Computed values

* zinc-blende GaAs in F-43m, Pd on Ga's site, charge -1, spin 1, about C3v symmetry, nucleus: As with 3 Ga at 2.41 Å and 1 Pd at 2.46 Å, 2.46 Å from the atom with the most spin: r²SCAN on HSE06 geometries (remark: the ground state is unsure; sensitive to the k-mesh) ⁷⁵As nuclear quadrupole coupling constant -82.5 MHz, site spin magnetisation (Voronoi-cell integration) 0.019 electrons